First-principles data

When InAlNbTe$_5$ in No. 4 is calculated with r2SCAN+rVV10, the volume is 33.0 Å³ per atom.
When RuCu$_3$Si$_3$ in No. 146 is calculated with r²SCAN, the density is 6.70 g/cm³, the energy above competing phases is 183 meV/atom, the cohesive energy is 4.67 eV/atom and the states at Fermi level is 0.32 per eV per atom.